Simulation summary

compound & case & method & remark & activation barrier relative to the adsorbed reactant [eV] \\
\hline
the reaction SiH2OC(CH3)(CHC(CH3)(O))* → acac* + SiH2* on Ru(10-11) & acac: acetylacetonate & optB88-vdW//rev-vdW-DF2 & the same calculation in rev-vdW-DF2 missed its lab check; the barrier may be too low, as DFT didn't follow the whole path & 0.11 \\
the reaction CH3CH(CH3)OH* → CH3CH(CH3)O* + H* on Rh(111) precovered with 1.3 hfac per nm² & 1.57 nm² cell, hfac: hexafluoroacetylacetonate & optB88-vdW//rev-vdW-DF2 & the same calculation in rev-vdW-DF2 missed its lab check on clean surfaces' barriers; the barrier may be too high, as the path starts above the reactants' lowest state & 1.21 \\